Simulation summary

According to r2SCAN meta-GGA, tetragonal Mg8Au in I4/mmm has an elastic constant (C11) of 65.1 GPa, an elastic constant (C12) of 30.0 GPa, an elastic constant (C13) of 46.9 GPa, an elastic constant (C33) of 49.2 GPa, an elastic constant (C44) of 39.5 GPa and an elastic constant (C66) of 29.5 GPa. At the r2SCAN meta-GGA level, triclinic lanthanum borate in P-1 shows an elastic constant (C45) of 7.5 GPa, an elastic constant (C46) of -0.7 GPa and an elastic constant (C56) of -14.2 GPa. According to r2SCAN meta-GGA, Zr4TaC4 in I4/m has an elastic constant (C16) of -2.3 GPa. According to r2SCAN+rVV10, monoclinic C12H6Br4 in C2/c has an elastic constant (C46) of 1.2 GPa.